* Sc₅AsSe₄ (Immm): DFT (r2SCAN) bulk modulus B0 88 GPa
* Ti₅MnSb₂ (I4/mcm): DFT (r2SCAN) heat of formation -0.45 eV atom⁻¹